Simulation summary

An O atom (neighbours In at 2.06 Å (which has 5 O), In at 2.12 Å (5 O), In at 2.20 Å (6 O); 2.49 Å from the defect) at interstitial H (charge -1; as H on metal; nearest metals Zn at 1.7 Å, In at 1.8 Å, In at 2.8 Å, Ga at 3.3 Å and Zn at 3.5 Å) in a-InGaZnO$_4$ obtained at a quenching rate of 3 K ps⁻¹ was studied in r2SCAN ΔSCF (remark: not checked against measurements; a learned potential made the glass; usually not the lowest form at this charge; without the cell's charged background, about 0.2 eV higher per unit of positive charge), where its O 1s binding energy relative to the average for oxygen in the defect-free film equals -0.20 eV.